{"formula": "Co2TaGa", "sg": "P63/mmc, hexagonal", "xc": "DFT-r2SCAN", "magnetic moment [μB/atom]": 0.00}
{"formula": "PdCu3Al2", "sg": "Fddd", "xc": "DFT-r2SCAN", "ΔH_f [eV atom⁻¹]": -0.38}
{"formula": "HfAlGe", "sg": "Cmcm, orthorhombic", "xc": "DFT-r2SCAN", "NN Al–Al separation [angstrom]": 2.71, "minimum Hf–Ge interatomic distance [angstrom]": 2.73}
{"formula": "Sr3ScZr2As6", "sg": "C2/m", "xc": "r2SCAN+rVV10", "ε″ (interband, 0.5 eV)": 17, "ε″ (interband, 0.75 eV)": 8.5, "ε″ (interband, 1 eV)": 11, "ε″ (interband, 1.25 eV)": 14, "ε″ (interband, 1.5 eV)": 13, "ε″ (interband, 2 eV)": 12}
{"formula": "SrIrIn3Ga", "sg": "Pmma, orthorhombic", "xc": "DFT-r2SCAN", "minimum Ir–In interatomic distance [angstrom]": 2.59, "minimum Ir–Ga interatomic distance [angstrom]": 2.67, "minimum Sr–Ga interatomic distance [angstrom]": 3.30}
{"formula": "Y2Ir2In3", "sg": "C2/m", "xc": "DFT-r2SCAN", "Y 4d orbital occupancy per atom": 2.0, "occupied Y 4d band center relative to the Fermi level [eV]": -2.52, "Ir 5d orbital occupancy per atom": 8.1, "occupied Ir 5d band center relative to the Fermi level [eV]": -2.52, "In 5s orbital occupancy per atom": 1.1, "occupied In 5s band center relative to the Fermi level [eV]": -6.27}
{"formula": "AgSbS3", "sg": "R-3", "xc": "r2SCAN+rVV10", "ratio of bulk to shear moduli (K/G)": 2.49, "speed of longitudinal sound waves [km s⁻¹]": 3.78, "speed of sound (transverse waves) [km s⁻¹]": 1.94, "average sound speed v_avg [km s⁻¹]": 2.17, "Debye temperature (Θ_D) [K]": 231, "minimum lattice thermal conductivity [W/m·K]": 0.54}
{"formula": "C16H15ClN2O", "sg": "P-1, triclinic", "xc": "r2SCAN+rVV10", "ΔH_f [eV atom⁻¹]": -0.09}
{"formula": "Sc8Ru2Ga", "sg": "Imm2, orthorhombic", "xc": "DFT-r2SCAN", "stiffness coefficient c11 [GPa]": 112, "stiffness coefficient c12 [GPa]": 62.9, "stiffness coefficient c13 [GPa]": 67.8, "stiffness coefficient c22 [GPa]": 129, "stiffness coefficient c23 [GPa]": 64.1, "stiffness coefficient c33 [GPa]": 130}
{"formula": "RhInGa", "sg": "Pnma, orthorhombic", "xc": "DFT-r2SCAN", "remark": "metallic, and in good metals electrons carry most of the heat", "ratio of bulk to shear moduli (K/G)": 2.61, "speed of longitudinal sound waves [km s⁻¹]": 4.63, "speed of sound (transverse waves) [km s⁻¹]": 2.33, "average sound speed v_avg [km s⁻¹]": 2.61, "Debye temperature (Θ_D) [K]": 304, "minimum lattice thermal conductivity [W/m·K]": 0.79}
{"formula": "La3Fe2Si4", "sg": "C2/m, monoclinic", "xc": "DFT-r2SCAN", "Si 3p orbital occupancy per atom": 2.9, "occupied Si 3p band center relative to the Fermi level [eV]": -2.65}
{"formula": "PrAg2Si2", "sg": "I4/mmm, tetragonal", "xc": "DFT-r2SCAN", "ε″ (interband, 3 eV)": 14, "ε″ (interband, 5 eV)": 9.6}